Simulation summary

Formula	Symmetry	Case	Theory	Remark	Result
Ta2Mn(001) surface	I4/mmm	film thickness 19.3 Å	DFT-LDA	doubtful: it includes the strain energy of another functional's geometry	surface energy per unit area 3.5 J m-2
Zr6NO	R-3	neutral vacant zirconium site, simulation box of 32 atoms	r2SCAN+rVV10	-	average DOS within approximately ±0.4 eV of the Fermi level 0.714 states/eV per atom
Fe3Pd4Ni	C2/m	ruthenium on the iron site (next to 4 Fe and 8 Pd), 1 out of 12	r²SCAN	-	lattice parameter along the a axis 5.404 Å; b lattice parameter 5.404 Å; cell parameter along the c axis 7.907 Å; average distance from the dopant site to its 12 nearest neighbors 2.698 Å; relative change in volume per atom 0.451 %
SrAg2Te2(10-11) surface	P-3m1	film thickness 7.1 Å	HISS	-	theoretical E_g (direct) 2.455 eV
In4N2PAs	P3m1	neutral In vacancy (next to 3 N), 32-atom cell, from the pure elements	HSE	doubtful: it includes the strain energy of another functional's geometry	ΔE_f 4.9 eV
Au3Sb2	Ibam	(010) surface, 22.7 Å film	GGA-PBEsol	-	work function 4.6 eV
Pt2SnSb3	Pm	lead on the antimony site (site 3 of 3), dopant: Pb, 8.33%	r²SCAN	-	average DOS within approximately ±0.4 eV of the Fermi level 0.280 states/eV per atom
Ag4Cu3	C2/m	-	HSEsol	-	theoretical band gap 0.0 eV
In3PAs2	P63mc	neutral P vacancy, 36-atom cell, from the pure elements	DFT-LDA	doubtful: it includes the strain energy of another functional's geometry	ΔE_f 2.5 eV
Y2PtTe	R-3m	-	HISS	-	average DOS within approximately ±0.2 eV of the Fermi level 0.462 states/eV per atom; average electron speed at the Fermi level 3.762 10⁵ m/s
CoNi5(11-20) surface	P-6m2	film thickness 7.3 Å	r²SCAN	-	surface energy per unit area 2.5 J m-2
CaMg5Se6(010) surface	C2/m	film thickness 5.9 Å	r²SCAN	-	ionisation energy 4.7 eV
Ni8Ge	I4/mmm	copper on the nickel site (next to 1 Ge and 11 Ni), 1 out of 24	GGA-PBEsol	-	substitution energy E_sub 0.2 eV
Nb2RhS6	-	neutral vacant rhodium site in a sheet, 45-atom cell, chemical potentials of the pure elements	rev-vdW-DF2	doubtful: it includes the strain energy of another functional's geometry	ΔE_f 2.7 eV
ScZnIn(11-20) surface	P63mc	film thickness 8.9 Å	r²SCAN	-	work function 4.4 eV
La6ZnBi2	P-62m	aluminum on the zinc site, dopant: Al, 16.7%	GGA-PBEsol	doubtful: the cells may differ in a second way, such as a distortion that only some of them made, so their differences needn't come from the stated change	average DOS within approximately ±0.4 eV of the Fermi level 1.182 states/eV per atom